Q: What does MACE-MPA-0 (machine-learned potential) give for a neutral C vacancy (next to 4 Ta and 2 W) in TaWC2 (space group Pmm2) (32-atom cell, from the pure elements)?
A: The defect formation energy is 1.44 eV.

Experiment gives TiSi2 (Fddd) a work function of 3.95 eV.
Q: What does DFT-LDA give for a C54 TiSi2(100) slab (space group Fddd) (3.6 Å thick film)?
A: The work function is 4.14 eV.

Q: What does GGA-PBEsol give for an ordered Mg0.5Zn0.5O(11-20) slab (space group P3m1) (6.5 Å thick film)?
A: The electron affinity is 3.59 eV.

Task: estimate the WC result for the (110) surface of WMoN (space group I41md) (4.5 Å film).
Answer: work function 4.25 eV

Q: What does PBE+D3(BJ) give for a two-dimensional (2D) nanosheet of Janus PtSSe (space group P3m1) (1-layer-thick film) (remark: doubtful)?
A: The ionization energy is 6.34 eV.

Q: What does r²SCAN give for a Fe2BaP2O8(100) slab (space group P-1) (8.1 Å thick film)?
A: The ionization energy is 4.36 eV.

Task: estimate the DFT-LDA result for Nb2Sc2SrBa3O12 (space group P4mm) (remark: doubtful).
Answer: hole mass (harmonic mean over directions) 1.597 m_e

Q: What does HSE06@PBE give for a sheet of W2SSe2Te (space group Cm) (1 layer)?
A: The computed band gap is 1.91 eV.